harmonic transition-state theory on optB88-vdW//rev-vdW-DF2 run on the reaction SiH3Cl* → SiH2Cl* + H* on Si/Ti-terminated Ti5Si3(0001) (remark: the same calculation in rev-vdW-DF2 missed its lab check on barriers; the program warned about an electronic state; the saddle has no imaginary mode on a rigid slab; the barrier may be too low, as DFT didn't follow the whole path; it probably has a faster way to split) finished: log10 of the forward rate coefficient in s⁻¹ at 200 °C = 9.5, log10 of the forward rate coefficient in s⁻¹ at 300 °C = 10.1, log10 of the forward rate coefficient in s⁻¹ at 400 °C = 10.5, log10 of the reverse rate coefficient in s⁻¹ per surface site at 300 °C, for unit coverages of the reacting species = 0.7
PBEsol run on α-cristobalite SiO₂(101) surface with 4.9 single silanol groups per nm², band of the Si-O stretch of O bonded to La and Si (the lower in wavenumber of 2 such; one mode per cell) at the reacting site after the step La-O-H* + Hf(NMe2)4 → La-O-Hf(NMe2)3* + HNMe2 (earlier: LaCp3 binds at O-H and loses Cp as CpH, then H2O replaces the grafted group's Cp with OH, releasing CpH (twice)), A_cell = 1.6 nm² (remark: another conformer than in r2SCAN+rVV10; other bonds also changed, which the equation doesn't show; the product may have lower forms) finished: average interatomic distance in the bonds that stretch = 1.600 Å